DFT results

Within hybrid DFT (HSE06), the F-Al pair (F_{i}–Al_{Si}) in 4H-silicon carbide (4H polytype, charge -1, spin 1/2, on the hexagonal site of Si, about C1 symmetry, nucleus: C with 4 Si at 1.87 to 1.89 Å, 2.81 Å from the atom with the most spin) (remark: this charge is never the stable one) is found to have an A_iso(¹³C) of 24.2 MHz, a dipolar ¹³C hyperfine coupling constant T (A∥ = a_iso + 2T) of 6.11 MHz, a ∫(ρ↑ − ρ↓) dV over the atom's Voronoi cell of 0.057 electrons, a s-orbital spin population in the atom's PAW sphere of 0.004 electrons and a N_p↑ − N_p↓ in the atom's PAW sphere of 0.032 electrons.
Within hybrid DFT (HSE06), the N-N pair (NC–NC) in C (carbon) [Fd-3m] (charge +1, spin 1/2, about D3d symmetry, nucleus: C with 4 C at 1.53 to 1.54 Å, 2.37 Å from the atom with the most spin, mean of 6 alike) is found to have an A_iso(¹³C) of 12.6 MHz, a dipolar ¹³C hyperfine coupling constant T (A∥ = a_iso + 2T) of 2.21 MHz, a ∫(ρ↑ − ρ↓) dV over the atom's Voronoi cell of 0.015 electrons, a s-orbital spin population in the atom's PAW sphere of 0.002 electrons and a N_p↑ − N_p↓ in the atom's PAW sphere of 0.009 electrons.